First-principles data

Calculations on a metal with a share of the trapped electrons at interstitial H (charge -1; with two electrons trapped on metals) in amorphous In-Zn oxide (In:Zn = 1:2) with HSE06 on r²SCAN geometries (remark: such values missed their lab check, which had only other elements; a learned potential made the glass; most sites may ionize in a larger cell; most sites include a lasting rearrangement of the glass; most sites are probably less stable than at charge +1) yield an average absolute ¹¹⁵In quadrupole coupling constant C_Q for the 4 sites where In is bonded to 5 O of 152 MHz.

With LAK on r²SCAN geometries, we obtain for the metal atom (of those within 4 Å) whose 1s level changes most at an O vacancy (charge +2) in amorphous In2O3 (remark: such values missed their lab check, which had only other elements; a learned potential made the glass; some sites aren't minima in HSE06; some sites include a lasting rearrangement of the glass) an unsigned ¹¹⁵In QCC (C_Q), avg. of 29 In sites of 254 MHz, a minimum magnitude of the ¹¹⁵In quadrupolar coupling constant C_Q over 29 In sites of 107 MHz, a highest absolute value of C_Q(¹¹⁵In) across 29 sites occupied by indium of 379 MHz, a variability (1 SD) in the magnitude of the ¹¹⁵In QCC (C_Q) across 29 In-occupied sites of 73 MHz, an average absolute ¹¹⁵In quadrupole coupling constant C_Q for the 6 sites where In is bonded to 4 O of 269 MHz and an average absolute ¹¹⁵In quadrupole coupling constant C_Q for the 21 sites where In is bonded to 5 O of 261 MHz.

Calculations on the nearest metal to an H on metal at an O vacancy holding one H (charge -1; with two electrons trapped on metals) in amorphous InGaZnO4 with HSE06 on r²SCAN geometries (remark: such values missed their lab check, which had only other elements; a learned potential made the glass; most sites may ionize in a larger cell; some sites include a lasting rearrangement of the glass; most sites are probably less stable than at charge +1) yield an unsigned ¹¹⁵In QCC (C_Q), avg. of 16 In sites of 308 MHz, a minimum magnitude of the ¹¹⁵In quadrupolar coupling constant C_Q over 16 In sites of 97 MHz, a highest absolute value of C_Q(¹¹⁵In) across 16 sites occupied by indium of 472 MHz, a variability (1 SD) in the magnitude of the ¹¹⁵In QCC (C_Q) across 16 In-occupied sites of 95 MHz, a ¹¹⁵In quadrupole coupling constant magnitude C_Q averaged over the 7 sites where the ¹¹⁵In bonds to 4 O and 1 H of 289 MHz and a ¹¹⁵In quadrupole coupling constant magnitude C_Q averaged over the 7 sites where the ¹¹⁵In bonds to 5 O and 1 H of 293 MHz.

With HSE06 on r²SCAN geometries, we obtain for the metal atom (of those within 4 Å) whose 1s level changes most at interstitial H (charge +1) in amorphous In-Ga-Zn oxide (In:Ga:Zn = 4:2:3) (remark: such values missed their lab check, which had only other elements; a learned potential made the glass; some sites aren't minima in HSE06; some sites include a lasting rearrangement of the glass) an unsigned ¹¹⁵In QCC (C_Q), avg. of 10 In sites of 207 MHz, a minimum magnitude of the ¹¹⁵In quadrupolar coupling constant C_Q over 10 In sites of 42 MHz, a highest absolute value of C_Q(¹¹⁵In) across 10 sites occupied by indium of 366 MHz, a variability (1 SD) in the magnitude of the ¹¹⁵In QCC (C_Q) across 10 In-occupied sites of 89 MHz and an average absolute ¹¹⁵In quadrupole coupling constant C_Q for the 6 sites where In is bonded to 5 O of 211 MHz.

Calculations on the nearest metal to an H on metal at interstitial H (charge -1) in amorphous In-Ga oxide (In:Ga = 2:1) with HSE06 on r²SCAN geometries (remark: such values missed their lab check, which had only other elements; a learned potential made the glass; some sites include a lasting rearrangement of the glass; most sites probably have a lower form) yield an unsigned ¹¹⁵In QCC (C_Q), avg. of 21 In sites of 256 MHz, a minimum magnitude of the ¹¹⁵In quadrupolar coupling constant C_Q over 21 In sites of 92 MHz, a highest absolute value of C_Q(¹¹⁵In) across 21 sites occupied by indium of 467 MHz, a variability (1 SD) in the magnitude of the ¹¹⁵In QCC (C_Q) across 21 In-occupied sites of 95 MHz, a ¹¹⁵In quadrupole coupling constant magnitude C_Q averaged over the 4 sites where the ¹¹⁵In bonds to 4 O and 1 H of 233 MHz and a ¹¹⁵In quadrupole coupling constant magnitude C_Q averaged over the 14 sites where the ¹¹⁵In bonds to 5 O and 1 H of 256 MHz.